Calculated properties

Ta2AuMg in P4/mmm, on the lattice of Ta2AuAl; HSE06; D(E) averaged from about 0.2 eV below to about 0.2 eV above E_F 0.451 states/eV per atom; average electron speed at the Fermi level 6.674 10⁵ m/s
Ga₃Cu₂ in #164, lattice parameters set to Cu₂Al₃ values; r²SCAN; D(E) averaged from about 0.2 eV below to about 0.2 eV above E_F 0.336 states/eV per atom